Crystal & Case & Functional & Calculated minimum direct band gap [eV] \\
\hline
magnesium lead oxide MgPbO$_2$ & free-standing 2D crystal & HSE06@PBE & 3.155 \\